amorphous Si₂₀.₁La₁₃.₂Mg₃.₃O₆₃.₄ | DFT (r2SCAN) (remark: a learned potential made the glass) | static dielectric constant 11.6
amorphous Zn₁₆.₂In₈.₇Sn₈.₇Al₇.₉O₅₈.₅ | DFT (r2SCAN) (remark: a learned potential made the glass) | static dielectric constant 14.2
amorphous Si33Se61Te6 | DFT (r2SCAN) (remark: a learned potential made the glass) | static dielectric constant 6.13
amorphous Zr53Hf27Y20 oxide | DFT (r2SCAN) (remark: a learned potential made the glass) | static dielectric constant 22.8